Computed values

potassium gold sulfide KAuS3 [No. 15], Sr substituting for K, on 1 of 6 sublattice sites by HSE06 (remark: doubtful: a missing or small moment may come from starting with too little spin, or none) -> theoretical widest DOS gap near the Fermi level EF 1.503 eV, theoretical energy gap between occupied and unoccupied states 0.000 eV
TeAsCl [No. 186], two-dimensional crystal, 2-layer slab by HSE06+D3(BJ) -> electron band mass 0.20 m_0
CuAl2Se3I [No. 8] by r²SCAN -> mean atomic volume 25.4 Å³ per atom
vanadium hafnium niobium carbide VHf3NbC5, slab model of the (010) surface, ≈9-Å-thick layer with the outermost Nb substituted by Ti, indices in the ordered crystal's lattice basis by HSE06 -> near-Fermi-level density of states (DOS, window half-width ≈ 0.2 eV) 0.213 states/eV per atom
plutonium bismuth antimonide Pu2BiSb [No. 123] by r²SCAN -> net magnetic moment μ 2.51 μ_B/atom
barium gold germanide Ba4Au5Ge3 [No. 8], neutral Ba-site vacancy (next to 6 Au, 1 Ba and 6 Ge), 36-atom supercell, referenced to the pure elements by optB88-vdW (remark: doubtful: it includes the strain energy of another functional's geometry) -> formation energy E_f 3.47 eV
TiFePt2 intermetallic, slab model of the (100) surface, thickness ≈ 8 Å, indexed as {110} in the underlying tetragonal cell by PBEsol (remark: doubtful) -> WF 4.73 eV
AgCu7 [Fmmm], Li substituting for Ag, 1 in 4 by PBEsol -> near-Fermi-level density of states (DOS, window half-width ≈ 0.4 eV) 0.298 states/eV per atom
sodium lithium strontium phosphide Na2Li2SrP2 [No. 166], (11-20)-oriented surface, 4.4 Å slab by r²SCAN+D3(BJ)-ATM -> CBM depth below vacuum 2.08 eV
MgPb2S2Se [No. 156], (11-20)-oriented surface, 4.1 Å slab by PBEsol -> ionization potential 5.26 eV
CaRhAl5 intermetallic [No. 123] by LDA (VWN) -> near-Fermi-level density of states (DOS, window half-width ≈ 0.4 eV) 0.354 states/eV per atom
titanium vanadium carbide Ti5V3C4 [No. 8], neutral C-site vacancy (site 4 of 4), simulation box of 36 atoms by MS-B86bl -> near-Fermi-level density of states (DOS, window half-width ≈ 0.4 eV) 0.758 states/eV per atom
Mo2Te3Se, sheet by GW (G0W0 from PBE) -> theoretical energy gap 1.86 eV
BaRhCu2, (11-20) film, about 8 Å thick (on the ordered crystal's own axes) by LDA -> WF 3.12 eV
barium strontium rhodium oxide BaSrRhO3 [No. 12], N substituting for O (site 2 of 3), on 1 of 18 sublattice sites by HSE06 (remark: doubtful: it includes the strain energy of another functional's geometry) -> substitutional energy 4.50 eV
tetragonal barium peroxide, Be substituting for O, on 1 of 32 sublattice sites by HSE06 (remark: doubtful: it includes the strain energy of another functional's geometry) -> substitutional energy 2.78 eV